Calculated properties

When one Pd atom filling a single Ni vacancy 0.3 Å beneath the Ni/Si-terminated (111) facet of NiSi (axes b < a < c) is calculated with rev-vdW-DF2, the height of Pd relative to the top atomic plane of the clean surface is -0.13 Å, the off-site displacement of Pd is 0.15 Å, the nearest-neighbor Pd–Si distance is 2.37 Å, the nearest-neighbor Pd–Ni distance is 2.69 Å, the q_Bader(Pd) is -0.76 e and the maximum displacement of the host atoms is 0.19 Å.